Computed values

HfI (P4/nmm) was studied in r2SCAN, for the best-conducting or the mean polarisation, where its photon energy at which transitions between bands give an ε2 of 1 for the best-conducting or the mean polarisation equals 0.57 eV and its energy of the lowest plasmon for the best-conducting or the mean polarisation equals 4.55 eV.
anti-NiAs-type RhB was studied in r2SCAN, for the best-conducting or the mean polarisation, where its photon energy at which transitions between bands give an ε2 of 1 for the best-conducting or the mean polarisation equals 0.76 eV and its energy of the lowest plasmon for the best-conducting or the mean polarisation equals 22.55 eV.
Within r2SCAN, for the best-conducting or the mean polarisation, hexagonal BaPtSb (P-6m2, hexagonal) is found to have a photon energy at which transitions between bands give an ε2 of 1 for the best-conducting or the mean polarisation of 0.43 eV and an energy of the lowest plasmon for the best-conducting or the mean polarisation of 2.91 eV.
KMo3S3 (P63/m) was studied in r2SCAN, for the best-conducting or the mean polarisation, where its photon energy at which transitions between bands give an ε2 of 1 for the best-conducting or the mean polarisation equals 2.08 eV and its energy of the lowest plasmon for the best-conducting or the mean polarisation equals 0.84 eV.